When Mo3AlGa2Sb3 (space group Fmm2) is calculated with MACE-MPA-0 (machine-learned potential), the bulk modulus B0 is 142 GPa.